crystal  case  method  average number of hydrogen bonds donated to outer-sphere water molecules  mean H-bond count with outer waters (solute as acceptor)
C9H8NO monocation in an aqueous medium  singlet, protonated at phenolic O and ring N; ligand, in any protonation state: 8-hydroxyquinolinate  B3LYP-D4/C-PCM with 12 explicit outer waters  2  1.3
aqueous C10H18N2O8²⁺  singlet, protonated at amine N ×2 and carboxyl O ×4; ligand, in any protonation state: ethylenediaminetetraacetate  B3LYP-D4/C-PCM with 12 explicit outer waters  4.7  4.3
CH2O2 (solvent: water)  singlet, protonated at carboxyl O; ligand, in any protonation state: formate  B3LYP-D4/C-PCM with 12 explicit outer waters  1  2.7
aqueous C6H4NO2⁻  singlet; ligand, in any protonation state: picolinate  B3LYP-D4/C-PCM with 12 explicit outer waters  0.0  5.3
C6H13NO4 (solvent: water)  singlet, protonated at alcohol O ×2 and amine N; ligand, in any protonation state: bicinate  B3LYP-D4/C-PCM with 12 explicit outer waters  1.3  5.7
aqueous C2H6NO2⁺  singlet, protonated at O on N, amide N and carbonyl O; ligand, in any protonation state: acetohydroxamate  B3LYP-D4/C-PCM with 12 explicit outer waters  3  1.3